monoclinic ZrO₂(010) sandwiched between TiN(001) electrodes with an excess of 5.5 O atoms/nm², added Y atom (bonded to 7 O at 2.14 to 2.48 Å; 2.9 Å into the monoclinic ZrO2(010) from the electrode's outer plane) at Y on Zr's site (2.9 Å into the monoclinic ZrO2(010) from the electrode's outer plane) in a stack by PBEsol ΔSCF on r2SCAN geometries (remark: atoms' shifts narrowly missed their lab check; one small model of the interface; the oxide's binding energies are probably too high) -> ΔE_B(Y 3d) relative to YF₃ vapor (solid referred to the Fermi level, vapor to the vacuum level) -8.81 eV